Simulation summary

beta-Si3N4, interstitial hydrogen atom (H_i), total magnetization (μB): 1 for q = 0, 0 for q = -1, metastable minimum for q = 0
functional: r2SCAN + one-dimensional multiphonon theory with HSE06 coupling
remark: one charge is never the lowest (negative U); such values missed their lab check badly, and real capture can be far faster
electron trapping cross-section at room temperature, direct multiphonon mechanism, trap charge 0 before capture: 1.4e-19 cm²

GaN, iridium on the gallium site (Ir_Ga), total magnetization (μB): 0 for q = +2, 1 for q = +1
functional: HISS + one-dimensional multiphonon theory with HSE06 coupling
remark: from an extrapolated curve; other routes probably dominate; such values missed their lab check badly, and real capture can be far faster
electron trapping cross-section at room temperature, direct multiphonon mechanism, trap charge +2 before capture: 5.8e-24 cm²

monoclinic HfO2, zirconium–vacancy complex (Zr_Hf–V_O), O site with Hf coordination number 4 and average bond distance 2.20 Å, supercell moment 0 μB for charge 0, 1 μB for charge -1
functional: HISS + one-dimensional multiphonon theory with HSE06 coupling
remark: such values missed their lab check badly, and real capture can be far faster
electron trapping cross-section at room temperature, direct multiphonon mechanism, trap charge 0 before capture: 1.4e-14 cm²

4H-SiC, boron–vacancy complex (B_Si–V_C), hexagonal (h) C site and quasicubic (k) Si site, spin moment 0 μB (q = +1) and 1 μB (q = 0), metastable at q = +1
functional: HSE06 + one-dimensional multiphonon theory
remark: from an extrapolated curve; other routes probably dominate; such values missed their lab check badly, and real capture can be far faster
electron trapping cross-section at room temperature, direct multiphonon mechanism, trap charge +1 before capture: 4.2e-15 cm²
electron trapping cross-section at 150 K, direct multiphonon mechanism, trap charge +1 before capture: 5.5e-15 cm²
electron trapping cross-section at 450 K, direct multiphonon mechanism, trap charge +1 before capture: 4.6e-15 cm²
Cn (300 K, direct multiphonon capture, defect charge q = +1 before capture): 8.2e-08 cm³/s
local Arrhenius activation energy of the electron-capture cross-section σn at about 300 K, trap charge +1 before capture: 0.00 eV